First-principles data

According to LAK on r²SCAN geometries, an O atom (bonded to 2 In and 1 Zn; 3.91 Å from the defect) at interstitial H (charge -1; as a hydroxyl; nearest metals Zn at 2.4 Å, Ga at 2.7 Å, In at 2.8 Å, In at 2.9 Å and Zn at 3.3 Å) in non-crystalline InGaZnO4 (remark: such values missed their lab check; a learned potential made the glass; metals trap two of the electrons, and in HSE06 such forms are almost never as stable as charge +1; includes a lasting rearrangement of the glass) has an oxygen-17 quadrupolar coupling C_Q of 4.71 MHz.